Crystal & Space group & Case & Method & Remark & Result \\
\hline
a-In-Zn-O (cation ratio In:Zn = 1:2) & - & O atom (bonded to 1 In and 3 Zn; 3.25 Å from the defect) at interstitial H (charge +1; as a hydroxyl; nearest metals Zn at 2.3 Å, Zn at 2.4 Å, Zn at 2.6 Å, Zn at 2.6 Å and Zn at 2.6 Å) & r2SCAN meta-GGA & not checked against measurements; a learned potential made the glass; without the cell's charged background, about 0.2 eV higher per unit of positive charge; with the core hole its sign may differ & initial-state O 1s binding-energy shift (relative to its element's mean in the defect-free film) 0.52 eV; initial-state O 1s binding-energy shift (relative to the same atom without the defect) 0.22 eV \\
bare monoclinic-phase HfO2 (-111) substrate & - & surface Hf atom (bonded to 6 O, and to O of the adsorbate; 0.9 Å below the adsorbate-free surface's top heavy atom; one of 2 alike) beside intact adsorbed CoCp(CO)2, coverage 0.76 per nm² & r2SCAN ΔSCF on r2SCAN+rVV10 geometries & its lab check passed, but had no case like this; less sure, as electrons probably drifted into a level that the hole pulls down; less sure for a transition metal in a compound & core-level Hf 4f7/2 binding-energy shift (relative to the substrate's own line) 0.03 eV; final-state (screening) part of the Hf 4f7/2 shift (relative to the substrate's own line) 0.02 eV \\
a-In-Ga-O (cation ratio In:Ga = 1:5) & - & O atom (neighbours Ga at 1.83 Å (which has 4 O), Ga at 1.87 Å (3 O), Ga at 1.95 Å (5 O); 3.24 Å from the defect) at an O vacancy holding one H (charge 0; as H on metal; the missing O was bonded to 3 Ga; nearest metals Ga at 1.9 Å, Ga at 1.9 Å, Ga at 2.5 Å, Ga at 3.3 Å and Ga at 3.5 Å) & HSE06 on r2SCAN geometries & a learned potential made the glass; this form is never the stable one in HSE06 & net s spin on the atom (in its PAW sphere) 0.006 electrons; net p spin on the atom (in its PAW sphere) 0.040 electrons \\
alpha-quartz GeO2 & - & Mg-on-Ge substitution (Mg_{Ge}), charge -1, spin 1/2, about C2 symmetry, nucleus: Mg with 4 O at 1.87 to 1.97 Å, part of the defect, 1.96 Å from the atom with the most spin & DD-PBE0 on HSE06 geometries & the isotropic part lacks core polarization & isotropic ²⁵Mg hyperfine coupling a 4.57 MHz; axial ²⁵Mg hyperfine coupling b (A∥ = a + 2b) 0.11 MHz \\
NiSi2 & - & open [11-2] step on the (111) surface, fluorite structure, unreconstructed, terrace ending in a whole Si-Ni-Si layer, one layer high, from the vicinal (375) surface with terraces 9.5 Å wide, third lowest-energy edge termination in PBEsol at midway chemical potentials, whose least coordinated atom is Ni with 4 neighbours, with 1 fewer Si atom per period than the crystal and its terraces would have & r2SCAN+rVV10 on rescaled PBEsol geometries & rough, as it depends on the slab's thickness; such dipoles came out smaller than the few measured ones & step dipole moment per period (positive if it lowers the work function) 0.017 D \\
tetragonal PbZr0.5Ti0.5O3(001) thin film (space group P4mm) with copper (001) top and bottom electrodes shorted together & - & 16 cation planes thick, ending in (Zr,Ti)O2 below and PbO above, ordered alloy, fcc Cu strained to fit the film, single domain, polarized toward the top interface, planes counted from the interface that the polarization points away from & r2SCAN+rVV10 & not checked against measurements & mean cation Bader charge in cation plane 1 2.38 e; mean cation Bader charge in cation plane 2 1.41 e; mean cation Bader charge in cation plane 3 2.46 e; mean cation Bader charge in cation plane 4 1.40 e; mean cation Bader charge in cation plane 5 2.46 e; mean cation Bader charge in cation plane 6 1.40 e \\
the product complex of the gas-phase abstraction MoCl5 + GeH3 → MoCl4 + GeH3Cl & - & triplet & ωB97X-D3(BJ) & - & entropy at 298 K and 1 bar relative to the separated reactants -143.1 J/(mol K); total Hirshfeld charge on the first reactant's atoms -0.24 e; net spin population on the first reactant's atoms 1.99 \\
monoclinic Ga2O3 & - & Be–C complex (Be_{Ga}–C_{O}), charge +1, on the O site with 3 Ga at 1.84 to 1.94 Å and the Ga site with 4 O at 1.84 to 1.87 Å, atom: C with 1 O at 1.28 Å, 1 Be at 1.68 Å and 1 Ga at 2.04 Å, part of the defect & r2SCAN meta-GGA & - & Bader charge of C (ground state) 0.04 e \\
α-cristobalite SiO2(101) with 4.9 × 10¹⁴ Si-CH3 cm⁻² & - & etch step (*O)3Si(CH3) + HCl(g) → (*O)2SiCl(CH3) + *OH (HCl breaking the Si-O back bond), 1.63 nm² cell & r2SCAN+rVV10 & - & length of the new Si-Cl bond in the product 2.06 Å; length of the new O-H bond in the product 0.96 Å \\
wurtzite GaN & #186 & Li–O complex (Li_{Ga}–O_{N}), charge 0, spin 1/2, about Cs symmetry, nucleus: N with 3 Ga at 1.94 Å, with the most spin & r2SCAN on HSE06 geometries & in a test radical the isotropic part was over 25% off the all-electron value & isotropic ¹⁴N hyperfine coupling a 48.5 MHz; axial ¹⁴N hyperfine coupling b (A∥ = a + 2b) 33.0 MHz \\
adlayer of CoCp on Co/Si-terminated CoSi2(110) & - & 1.62 nm² cell & r2SCAN+rVV10//rev-vdW-DF2 & not checked against measurements; may be too high, as it was run without spin & mean formation energy per adsorbate (4.3 per nm², against Co(s), CH4(g) and H2(g)) 5.94 eV \\
lone aluminum adatom on monolayer WS2 & - & - & transition-state theory on HSE06//r2SCAN+rVV10 with r2SCAN+rVV10's prefactor & the same calculation in r2SCAN+rVV10 missed its lab check on barriers; the program warned about an electronic state; only a scale, as the barrier is under 3 kT & rate per path of hopping in the easiest direction (250 °C) 2.2e+11 s⁻¹; rate per path of hopping in the easiest direction (400 °C) 4.1e+11 s⁻¹ \\
Re & #194 & cleavage along the (11-20) plane, cut between atomic planes 1.38 Å apart & r2SCAN meta-GGA & not checked against measurements; in r2SCAN the structure is unstable, or nearly so, even before it's strained & relaxed work of separation (both faces together, in the 1×1 cell) 6.62 J/m²; rigid work of separation (both faces together, unrelaxed) 7.76 J/m²; peak traction (in rigid separation) 45.0 GPa; opening at the peak traction 0.6 Å; rigid work of separation per broken bond 0.86 eV \\
NTa2 & #162 & vacancy-assisted Cd migration, on Ta's site, paired with a vacancy of Ta & r2SCAN meta-GGA & - & Bader charge of Cd (at the transition state) 0.24 e; magnetic moment of Cd (at the transition state) 0 μB; relaxation volume (at the transition state) 2.6 Å³; shortest Cd-N distance (at the transition state) 2.34 Å; shortest Cd-Ta distance (at the transition state) 2.92 Å \\
amorphous InGaZnO_x (In/Ga/Zn molar ratio 3/1/1) & - & Ga atom (with a share of the trapped electrons; neighbours O at 1.86, 1.90 and 1.92 Å; nearest metal In at 2.66 Å; 1.82 Å from the defect) at an O vacancy (charge 0; the missing O was bonded to 2 In and 1 Ga; nearest metals In at 1.4 Å, Ga at 1.8 Å, In at 2.9 Å, In at 3.3 Å and Zn at 3.5 Å) & HSE06 on r2SCAN geometries & such values missed their lab check; a learned potential made the glass; includes a lasting rearrangement of the glass; the sign means little, as η is near 1 & quadrupole coupling C_Q of ⁷¹Ga 9.8 MHz; field-gradient asymmetry η 0.93 \\
gas-phase conversion of WBr5 to W(SiCl3)Br4 via silylation by SiHCl3 with release of HBr & - & - & PBE0-D3(BJ)//ωB97X-D3(BJ) & not checked against measurements; strong spin-orbit coupling is left out & activation enthalpy at 298 K (from separated reactants, doublet path) 102.3 kJ/mol \\
decomposition of surface-bound SiHCH3 to surface-bound CH3 and SiH on silicon-terminated Mo5Si3(110) & - & - & r2SCAN+rVV10//rev-vdW-DF2 & the same calculation in rev-vdW-DF2 missed its lab check & activation barrier from the adsorbed reactant 1.56 eV \\
oxygen vacancy in amorphous In–Sn–Zn–O (In:Sn:Zn = 3:1:2) & - & mean over sites & r2SCAN + transition-state theory & a learned potential made the glass; not checked against measurements & log10 of the lowest-barrier hop's rate per second (charge +2, the vacancy moves, at 100 °C) 4.4 \\
4H-SiC & P63mc & As on Si's site next to Cl on C's site, on the hexagonal site of C and the hexagonal site of Si, net spin 0 μB at charge +2 and 1 μB at charge +1, in a metastable form at charge +2 & DD-r2SCAN & depends on the cell's size; such values missed their lab check & emission width at 0 K (hole capture at charge +1) 0.49 eV \\
Mn at the coincidence interface of Ru(0001) with N-terminated WC-type TaN(0001) & - & substituting for Ru 1.0 Å from the interface plane, one solute atom per 1.01 nm², matched at 16:13 surface cells, rotated by 13.9°, TaN strained by 2.2% and 2.2% & r2SCAN meta-GGA & not checked against measurements; an idealized interface, with no sites tried inside the TaN & segregation energy from a substitutional site in bulk Ru (negative if bound) -0.60 eV \\
amorphous Ni50Zr50 with one Ni atom replaced by Be & - & mean over sites & RPBE on r2SCAN geometries & not checked against measurements; a learned potential made the glass; only 2 sites gave a value & substitution energy (against bulk Be and bulk Ni) 0.89 eV \\
clean Si(100)-p(2×2) with buckled dimers & - & N atom (in C8H21N2Si; bonded to H, C and Si, and to Si of the surface) of reacted SiH2(NHtBu)2 (split into C8H21N2Si (on Si) and H (on Si)), coverage 0.42 per nm² & r2SCAN ΔSCF on r2SCAN+rVV10 geometries & not checked against measurements; other products may be lower & core-level N 1s binding-energy shift (relative to N bonded to H, C and Si in gaseous SiH2(NHtBu)2) 1.17 eV; initial-state part of the N 1s shift (relative to N bonded to H, C and Si in gaseous SiH2(NHtBu)2) 3.43 eV; final-state (screening) part of the N 1s shift (relative to N bonded to H, C and Si in gaseous SiH2(NHtBu)2) -2.26 eV \\
the reaction SiF2CH3* → SiFCH3* + F* on Si-terminated ZrSi2(021) (axes c < a < b) & - & - & rev-vdW-DF2 & this method missed its lab check & activation barrier from the adsorbed reactant 1.06 eV \\
formation of SiI* and Cl* from adsorbed SiClI on (010)-oriented ScSi with Sc/Si surface termination (Miller indices for c < a < b) & - & - & optB88-vdW//rev-vdW-DF2 & the same calculation in rev-vdW-DF2 missed its lab check; the saddle is mainly another motion than the bond's breaking & activation barrier from the adsorbed reactant 0.02 eV \\
surfaceward diffusion of C at C49-TiSi2(021) (Si termination) & - & axes a < c < b, 1.2 C atoms/nm², from its most stable site 2.37 to 4.73 Å deep to that up to 2.37 Å deep & BEEF-vdW on rescaled rev-vdW-DF2 geometries & not checked against measurements; the real surface would probably be partly covered by its own adatoms; a lower route may have been missed; not the effective barrier, as the route passes a lower minimum that would trap the atom & energy of the saddle point relative to the starting site (without zero-point energy) 1.77 eV \\
amorphous In-Ga oxide (In:Ga = 1:1) & - & O atom (bonded to 2 In and 1 Ga at 1.91 to 2.13 Å), defect-free, quenched sample 6 & LAK on r2SCAN geometries & such values missed their lab check; a learned potential made the glass & quadrupole coupling C_Q of ¹⁷O 4.41 MHz \\
a-In-Ga-O (cation ratio In:Ga = 1:2) & - & O atom (bonded to 1 In and 2 Ga; 2.52 Å from the defect) at an O vacancy holding one H (charge -1; as H on metal; the missing O was bonded to 1 In and 3 Ga; nearest metals Ga at 1.4 Å, Ga at 2.0 Å, Ga at 2.3 Å, In at 3.1 Å and Ga at 3.3 Å) & r2SCAN meta-GGA & such values missed their lab check; a learned potential made the glass; metals trap two of the electrons, and in HSE06 such forms are almost never as stable as charge +1 & quadrupole coupling C_Q of ¹⁷O 4.91 MHz; field-gradient asymmetry η 0.71 \\
Zn monomer at a close-packed step on Ir(100) & - & - & r2SCAN+rVV10 & this method missed its lab check on barriers & hopping barrier on the upper terrace 0.758 eV; hopping barrier along the step's foot 0.591 eV; barrier for descending the step by a hop, from its upper edge 0.979 eV; Ehrlich-Schwoebel barrier by a hop (descent saddle less terrace saddle) 0.269 eV \\
dissociation of adsorbed SiH2I2 into SiHI2* and H* on Si-terminated MoSi2(112) (tetragonal phase) bearing 1.8 C6H6 per nm² & - & 1.65 nm² cell & RPBE//rev-vdW-DF2 & not checked against measurements; an adsorbed state may be short-lived & reaction energy (each species adsorbed separately) -0.78 eV \\
a-Ga-Zn-O (cation ratio Ga:Zn = 1:1) & - & O atom (bonded to 1 Ga and 2 Zn; 2.52 Å from the defect) at interstitial H (charge -1; as H on metal; nearest metals Ga at 1.6 Å, Zn at 2.2 Å, Ga at 2.5 Å, Zn at 2.9 Å and Zn at 3.0 Å) & r2SCAN meta-GGA & not checked against measurements; a learned potential made the glass; usually not the lowest form at this charge; without the cell's charged background, about 0.2 eV higher per unit of positive charge; with the core hole its sign may differ & initial-state O 1s binding-energy shift (relative to its element's mean in the defect-free film) -0.76 eV; initial-state O 1s binding-energy shift (relative to the same atom without the defect) -0.11 eV \\
CO-precovered Mo(321) (6.6 CO per nm²) with adsorbed Mo(CO)6 & - & 1.67 nm² cell & r2SCAN+rVV10//rev-vdW-DF2 & the same calculation in rev-vdW-DF2 missed its lab check on clean surfaces; an adsorbed state may be short-lived & adsorption energy (negative if bound) -3.86 eV; change in adsorption energy from the clean surface (positive if weaker) 2.10 eV \\
amorphous In-Ga-Zn oxide (In:Ga:Zn = 5:1:6) & - & 12 O atoms (those within 4 Å of the defect) at an O vacancy (charge +2; the missing O was bonded to 2 In and 2 Zn; nearest metals Zn at 2.1 Å, In at 2.2 Å, In at 2.6 Å, Zn at 2.8 Å and Zn at 3.1 Å) & r2SCAN meta-GGA & not checked against measurements; a learned potential made the glass; without the cell's charged background, about 0.2 eV higher per unit of positive charge & mean initial-state O 1s binding-energy shift (relative to the same atoms without the defect) 0.35 eV \\